trigonal lithium metaniobate(11-20) slab, 7.8 Å slab by HSE06@PBE -> calculated band gap 4.92 eV; vs experiment: bulk LiNbO3 (R3c): optical gap 3.81 eV (powder, direct allowed Tauc fit, UV-Visible Tauc plot)
KMgAs (space group Pmmn), neutral potassium vacancy, (100) biaxial strain ε = -3% (indexed on the ordered crystal's axes), 24 atoms per cell by PBE0 (remark: doubtful) -> net spin moment of the cell 0.497 μB, largest spin moment on one atom 0.062 μB
Si5C3Ge2 (space group Cm) by DFT (PBEsol) -> density of states within about 0.4 eV of the Fermi level 0.206 states/eV per atom
PbGe7 (space group P3m1) by DFT (PBE) -> lattice constant a 4.167 Å, lattice constant c 13.87 Å